At the PBEsol level, orthorhombic MnN (manganese nitride) [Pmn21] shows a formation energy of -0.31 eV per atom.